First-principles data

Task: estimate the ωB97X-D3(BJ) result for gaseous Sb(NHMe)3⁻ (doublet, anion of: tris(methylamido)antimony) (remark: the ion is at best metastable).
Answer: shortest Sb-N distance (center to ligand) 2.079 Å, longest Sb-N distance (center to ligand) 2.210 Å, smallest N-Sb-N angle 79 degrees and largest N-Sb-N angle 144 degrees

Q: What does ωB97X-D3(BJ) give for the reactant complex of the gas-phase protolysis Pt(CH3)2(cod) + CH3CH(CH3)OH → Pt(CH3CH(CH3)O)(CH3)(cod) + CH4 (singlet; cod: 1,5-cyclooctadiene)?
A: The Pt-C distance (bond that the reaction breaks) is 2.06 Å, the Pt-C Mayer bond order (bond that the reaction breaks) is 0.99, the H-O distance (bond that the reaction breaks) is 0.97 Å, the H-O Mayer bond order (bond that the reaction breaks) is 0.87, the Pt-O distance (bond that the reaction forms) is 3.40 Å and the Pt-O Mayer bond order (bond that the reaction forms) is 0.07.

Task: estimate the r2SCAN on HSE06 geometries result for a scandium–silicon defect pair (Sc_Hf–Si_Hf) in polar orthorhombic hafnium dioxide (Pca2₁) (charge 0, spin 1/2, about C1 symmetry, nucleus: Sc with 7 O at 2.03 to 2.57 Å, part of the defect, 2.57 Å from the atom with the most spin) (remark: a lower, rearranged state exists; the electron may be partly the host's own).
Answer: net spin on the atom (in its Voronoi cell) -0.002 electrons

Task: estimate the ωB97X-D3(BJ) result for the transition state of the gas-phase ligand exchange Cu(iPr-amd) + SiH2Cl2 → CuH + SiHCl2N(C(CH3)(NCH(CH3)2))(CH(CH3)2) (singlet path; iPr-amd: N,N'-diisopropylacetamidinate).
Answer: magnitude of the imaginary frequency 164 cm-1, Cu-Si distance (additional bond between the two reactants) 2.29 Å, Cu-Si Mayer bond order (additional bond between the two reactants) 0.64 and total Hirshfeld charge on the first reactant's atoms 0.14 e

Task: estimate the r²SCAN result for a Ga atom (bonded to 4 O; 3.28 Å from the defect) at an O vacancy with one H 2.9 Å away (charge -1; as H on metal; the missing O was bonded to 1 Ga and 2 Zn; the metals nearest to the vacant site are Ga at 1.5 Å, Zn at 1.7 Å, Zn at 1.8 Å, Zn at 2.7 Å and Ga at 3.3 Å) in amorphous In-Ga-Zn-O (In:Ga:Zn = 1:3:6) (remark: not checked against measurements; a learned potential made the glass; metals trap two of the electrons, and in HSE06 such forms are almost never as stable as charge +1; without the cell's charged background, about 0.2 eV higher per unit of positive charge; with the core hole its sign may differ).
Answer: initial-state Ga 1s binding-energy shift (relative to its element's mean in the defect-free film) 0.08 eV and initial-state Ga 1s binding-energy shift (relative to the same atom without the defect) 0.10 eV

Task: estimate the r2SCAN+rVV10 result for the removal of one surface atom as GeBr(g) on Ge(110) with one H on every top Ge atom after H→Br exchange of 0.7 per nm² (1.36 nm² slab cell) (remark: not checked against measurements; an upper bound).
Answer: removal energy (at the easiest site found, with any ligands taken from the surface) 4.67 eV

Task: estimate the r2SCAN+rVV10 result for Mo on Cu(100)-supported pseudomorphic bilayer Zn (one adatom) (remark: this method missed its lab check on metal adatoms; a lower site may have been missed; functionals disagree on its spin; the added element's arrangement is assumed; one such structure, met by chance).
Answer: adsorption energy from the free atom, once it has entered or rearranged the surface -4.839 eV

Q: What does HSE give for a niobium substitutional on germanium in Ge4 S3 Se1 (P1̄) (ordered alloy, 2i site 3-fold coordinated by S, average bond length 2.44 Å, elemental reservoirs) (remark: a hybrid suits this metal reservoir poorly; not checked against measurements)?
A: The formation energy with Fermi level in mid gap is -0.41 eV, the most stable charge with Fermi level in mid gap is 0.00 e, the formation energy with Fermi level at valence band top (charge +2) is -0.95 eV, the formation energy with Fermi level at valence band top (charge +1) is -0.90 eV, the formation energy with Fermi level at valence band top (charge 0) is -0.41 eV and the formation energy with Fermi level at valence band top (charge -1) is 0.93 eV.

Task: estimate the r²SCAN result for N_O-F complex near the a-HfO₂/a-In₂O₃ interface (in the amorphous In₂O₃, 2.3 Å away from interface 1) (remark: one site in one model; the glass itself may hold the carrier; includes a wider rearrangement of the stack; the same calculation in HSE06 missed its lab check).
Answer: transition level above valence band of amorphous In2O3 (+4/+3) 0.88 eV

Task: estimate the HSE result for a germanium–titanium defect pair (Ge_Zr–Ti_Zr) in monoclinic zirconium oxide (P2₁/c) (charge +1, spin 1/2, about C1 symmetry, nucleus: O with 1 Ge at 1.88 Å, 2 Zr at 2.26 to 2.77 Å and 1 Ti at 2.44 Å, 2.3 Å from the atom with the most spin) (remark: a lower, rearranged state exists).
Answer: isotropic ¹⁷O hyperfine coupling a -50.9 MHz, axial ¹⁷O hyperfine coupling b (A∥ = a + 2b) -39.5 MHz, quadrupole coupling eQVzz/h of ¹⁷O 5.53 MHz, field-gradient asymmetry η 0.46, net spin on the atom (in its Voronoi cell) 0.242 electrons and net s spin on the atom (in its PAW sphere) 0.008 electrons

Task: estimate the PBEsol ΔSCF on r2SCAN+rVV10 geometries result for a C atom (in a molecule with no bond to the surface; bonded to 3 H and Si) of intact adsorbed SiMe(OMe)3 on hydroxylated α-cristobalite SiO₂(101) (single silanols, 4.9 OH/nm²) (adsorbed at a surface density of 0.61 × 10¹⁴ per cm²) (remark: its lab check passed, but had no case like this).
Answer: core-level C 1s binding energy (from the vacuum level of the adsorbate-free surface, calibrated to one measured line) 290.90 eV

Task: estimate the r2SCAN+rVV10 result for the band of the rock of CH2 bonded to two C (mixed with the twist of CH2 bonded to C and Ir; bend of CH bonded to two C and Ru; the higher in wavenumber of 2 such; one mode per cell) at the reacting site after the step Ru(EtCp)2 → C14H17Ru* + H* (Ru(EtCp)2 dissociates at a C-H bond of an ethyl's CH3) on Ir(111), with a quarter layer of O in fcc hollows (2×2) (1.0 nm² per periodic cell) (remark: the product may have lower forms).
Answer: share of the named motion in the band 38 %

Q: What does r2SCAN+rVV10 on rev-vdW-DF2 geometries give for an ordered monolayer of the silanetriol C6H3F5O3Si (O-H* + R-Si(OH)3 → O-Si(OH)2R* + H2O, R = pentafluorophenyl) on hydroxylated α-Al₂O₃(0001) surface with 15.3 bridging OH groups per nm² (remark: not checked against measurements; the silanes aren't cross-linked; a small difference, which magnifies errors)?
A: The reaction energy per added molecule (on going from 2.56 to 3.41 per nm², negative if favourable) is 0.2 eV.

Task: estimate the rev-vdW-DF2 result for interstitial N in the Mo(111) subsurface (most favorable subsurface site in the 2.15–4.3 Å depth range for the most weakly adsorbed atom at a coverage of 5.8 N atoms per nm² (3 per supercell), the rest left on the surface).
Answer: largest displacement of a host atom (in the cell, from all its N atoms together) 0.53 Å and strain energy of the host lattice (in the cell, from all its N atoms together) 2.44 eV

Q: What does r2SCAN on HSE06 geometries give for Re on Si's site in 4H-SiC (P63mc) (4H polytype, charge 0, spin 1/2, on the hexagonal site of Si, about Cs symmetry, nucleus: Si with 4 C at 1.88 to 1.89 Å, 3.14 Å from the atom with the most spin, mean of 2 alike) (remark: a mean over unlike nuclei or directions)?
A: The net spin on the atom (in its Voronoi cell) is 0.007 electrons.

Task: estimate the PBE0-D3(BJ)//ωB97X-D3(BJ) result for the pre-reaction complex of the gas-phase protolysis RuClF₄ + HCl → RuCl₂F₃ + HF (quartet state) (remark: not checked against measurements).
Answer: enthalpy at 298 K relative to the separated reactants -50.2 kJ/mol

Task: estimate the rev-vdW-DF2//r2SCAN+rVV10 result for the reaction Ga(C2H5)3(g) + NH2* → NH(Ga(C2H5)2)* + C2H6(g) (exchange with a surface group; the two bonds swap partners) at a surface Al atom on otherwise hydrogen-covered AlN(0001) surface (H coverage of 3/4 monolayer, adjacent Al-H group, surface supercell of 1.00 nm²) (remark: not checked against measurements; the surface rearranged as it relaxed).
Answer: reaction energy (from the separated reactants to the separated products) -1.10 eV, reaction energy (from the separated reactants to the adsorbed products, before desorption) -1.66 eV and desorption energy of the gaseous product 0.56 eV

Task: estimate the r²SCAN result for Mo at the Ir(111)‖3C-SiC(111) coincidence interface, SiC being Si-terminated (areal solute density 1/0.77 nm⁻², commensurate 4:3 surface cells, θ = 30°, ε(SiC) = 1.9%, 1.9%) (remark: this method missed its lab check; an idealized interface, with no sites tried inside the SiC; the conductor would break within itself first; includes a transfer of charge that parted faces wouldn't have).
Answer: Rice-Wang change in the work of separation per solute atom (negative if embrittling) (solute on the SiC fracture surface) 2.66 eV and change in the work of separation per area (solute on the SiC fracture surface) 0.55 J/m²

Task: estimate the PBEsol on r2SCAN geometries result for vacancy-mediated iridium diffusion in zirconium (P6₃/mmc) (on the Zr sublattice, in a pair with one Zr vacancy) (remark: not checked against measurements).
Answer: migration barrier (within the (001) plane) 1.08 eV, upper bound on the migration barrier (in all three dimensions) 1.15 eV, top of the highest hop in which the guest moves (above the lowest guest-vacancy pair) 1.08 eV and solute-vacancy binding energy (positive if they attract) 0.31 eV

Q: What does harmonic transition-state theory on rev-vdW-DF2 give for the reaction Ru(chd)(CO)3* + O* → Ru(CO)3* + cyclo[CH(O)CH2CH2CHCHCH]* on Ru(10-11) (chd: 1,3-cyclohexadiene) (remark: this method missed its lab check on barriers; only an estimate, as no saddle converged)?
A: The log10 of the forward rate constant in s⁻¹ (200 °C, per site at unit coverages) is -9.8, the log10 of the forward rate constant in s⁻¹ (300 °C, per site at unit coverages) is -5.8 and the log10 of the forward rate constant in s⁻¹ (400 °C, per site at unit coverages) is -3.0.

Q: What does r²SCAN give for a lithium substitutional on gold in purple gold (Fm3̄m)?
A: The Bader charge of Li is 0.78 e, the magnetic moment of Li is 0 μB, the relaxation volume is -1.8 Å³ and the shortest Li-Al distance is 2.57 Å.

Task: estimate the r²SCAN result for vacancy-mediated tantalum diffusion in niobium subnitride (P3̄1m) (on the Nb sublattice, in a pair with one Nb vacancy) (remark: this method missed its lab check).
Answer: activation energy of diffusion at a fixed vacancy concentration 3.44 eV

Q: What does rev-vdW-DF2 on r2SCAN+rVV10 geometries give for the reaction Ge-Ge + HCl → Ge-Cl + H-Ge of one molecule with one Ge-Ge bond in GeSe in the amorphous state (cleaving one typical 2.47 Å bond, attacked Ge center with 2 Se and 2 Ge ligands, leaving Ge with 2 Se and 2 Ge, angles to the bond at the leaving atom 91°, 102° and 151°) (remark: barely checked against measurements; a learned potential made the glass; probably about 0.2 eV too low, to judge by coupled cluster on molecules; the highest of 2 saddles; a higher saddle may lie on the way)?
A: The transition-state energy (relative to the free gas and the empty glass) is 1.37 eV and the activation barrier (from the molecule's lowest state beside the bond) is 1.76 eV.

Task: estimate the r2SCAN+rVV10 result for a molybdenum interstitial in stibnite antimony(III) sulfide (Pnma) (remark: this charge state isn't settled).
Answer: distance from the Mo atom to its nearest neighbour, S (charge -4) 2.41 Å